With DFT-r2SCAN, we obtain for Mg₂HgTe₃ in Cmc2₁ a cell volume per atom of 34 A^3/atom. Calculations on alpha-BaSn(PO₄)₂ with DFT-r2SCAN yield a bulk modulus B0 of 68 GPa. Calculations on the TiTc(221) surface in Pm3̄m with DFT-r2SCAN yield a work function Φ of 4.0 eV. With r2SCAN+rVV10, we obtain for the (101) surface of BaBiO(BO₃) in Pnma an electron affinity (semilocal DFT) of 1.92 eV and a semilocal ionization energy of 6.01 eV. Calculations on Cd5TeSe4 in P3m1 with derived from HSE06, and from the study of doping limits (r2SCAN+rVV10, against HSE06's band edges) yield a width of the Fermi-level window between the doping limits of 2.16 eV. With PET-OMATPES scaled to r2SCAN, in a cluster expansion on structures that the potential relaxed and DFT didn't, we obtain for Heusler Co₂NbAl (pair: Al Nb) (remark: or higher) a DFT-scaled disordering temperature from a machine-learning potential's cluster expansion of 4000 K and a temperature at which the structure becomes fully disordered in a machine-learning potential's cluster expansion, rescaled to DFT of 4000 K. With r2SCAN for the defects, against the other code's G0W0 band edges, we obtain for ilmenite NaSbO3 in R-3 a Fermi-level limit for hole doping measured upward from the one-shot GW valence band top of 2.46 eV and an n-type pinning energy below the G0W0 conduction band minimum of -0.56 eV. Calculations on TlBO₃ in R3̄c with DFT-r2SCAN yield a bulk modulus B0 of 143 GPa.